Calculated properties

Task: estimate the B3LYP-D4/C-PCM with 12 explicit outer waters result for aqueous [Sc(SO4)(H2O)5]⁺ (pentagonal bipyramidal, singlet, ligand bound by 2 sulfuryl O; ligand, in any protonation state: sulfate).
Answer: mean bond length from Sc to the ligand's sulfuryl O 2.205 Å, mean bond length from Sc to water 2.179 Å, number of hydrogen bonds donated to the outer waters 8 and number of hydrogen bonds accepted from the outer waters 4